Computed values

Calculations on BeAl2C2 (Ibca) with HSEsol yield a magnetic moment of 0.0 μB per atom.
Calculations on TlIrS2 (R-3m) with DFT (r2SCAN) yield a magnetic moment of 0.0 μB per atom.